Computed values

Compound, Method, Length of the newly formed Si–Br bond in the first product [Å], Si–Br Mayer bond order in the first product (new bond), Si Hirshfeld charge (first product) [e], r_H–C (new bond in product 2) [Å], Second-product Mayer bond order for the newly created H–C bond
reaction of Si(CH₃)₄ with HBr to form SiBr(CH₃)₃ and CH₄ in the gas phase, ωB97X-D3(BJ), 2.24, 1.06, 0.37, 1.10, 1.00